amorphous InGaZnO4 with a low mass density of 5.24 g cm⁻³, O atom (of those within 4 Å) whose 1s level changes most at interstitial H (charge -1)
functional: HSE06 ΔSCF on r2SCAN geometries
remark: not checked against measurements; a learned potential made the glass; without the cell's charged background, about 0.2 eV higher per unit of positive charge; some sites aren't minima in HSE06; some sites include a lasting rearrangement of the glass; most sites probably have a lower form
O 1s XPS binding-energy shift from the element's mean in the defect-free film (32-site average): -0.36 eV
O 1s binding energy minus its mean over O atoms in the defect-free film, lowest of 32 sites: -1.52 eV
highest of 32 site-resolved oxygen 1s binding-energy shifts, with the oxygen mean in the defect-free film taken as zero: 0.49 eV
chemical shift of the O 1s binding energy with respect to its average in the defect-free film, averaged over the 4 O atoms bound to 2 Ga and 1 Zn: -0.08 eV
chemical shift of the O 1s binding energy with respect to its average in the defect-free film, averaged over the 4 O atoms bound to 1 Ga and 2 Zn: -0.39 eV
chemical shift of the O 1s binding energy with respect to its average in the defect-free film, averaged over the 3 O atoms bound to 1 In and 2 Ga: -0.02 eV